Compound; Symmetry; Method; Calculated energy difference ΔEg between the smallest direct and fundamental band gaps in TASK [eV]
BeP₂S₆; I4̄2d; TASK; 0.01